At the r²SCAN+rVV10 with HSE06 band edges level, the paratellurite-structured TeO2(101)–Cu(001) interface shows an n-SBH of 1.57 eV.
At the r²SCAN+rVV10 with HSE06 band edges level, a MgNb2O6(100)/Ta3N5(001) junction, fit 2 shows a valence band step from Ta3N5 to MgNb2O6 of -2.84 eV and a conduction band step from Ta3N5 to MgNb2O6 of 0.106 eV.
According to r²SCAN+rVV10 with HSE06 band edges, PtSi(100)/cubic ZnS(110) (remark: this method failed a lab check: a barrier's change between two metals on one substrate) has an n-SBH of 1.59 eV and a p-SBH of 1.81 eV.
At the HSE06 + SOC level, Zn0.5625Cd0.4375Se/Hg0.125Zn0.875Se on Zn0.75Cd0.25Se(001) shows a conduction band step from Zn0.5625Cd0.4375Se to Hg0.125Zn0.875Se of 0.0948 eV, a valence band step from Hg0.125Zn0.875Se to Zn0.5625Cd0.4375Se of -0.0840 eV, a computed band gap of Zn0.5625Cd0.4375Se of 1.79 eV and a computed band gap of Hg0.125Zn0.875Se of 1.80 eV.
According to r²SCAN+rVV10, the YTaO4(010)/YNbO4(010) interface has an interface separation energy of 2.09 J m-2, a d_min (film–substrate) of 2.34 Å and an interfacial dipole of 0.110 eV.
At the r²SCAN+rVV10 with HSE06 band edges level, a TiO2(101) [I41/amd]/Ba3W2O9(01-12) junction shows a valence band step from Ba3W2O9 to TiO2 of -0.213 eV and a conduction band step from Ba3W2O9 to TiO2 of -1.54 eV.
According to r²SCAN+rVV10, the CaMoO4(001)/GdNbO4(010) interface has an interface separation energy of 1.46 J m-2, a d_min (film–substrate) of 2.42 Å and an interfacial dipole of -0.166 eV.
At the r²SCAN+rVV10 level, P63/mmc Tl(10-10) on R-3m CdCl2(0001), fit 2 (remark: this method failed a lab check: work of separation) shows an interface separation energy of 0.249 J m-2.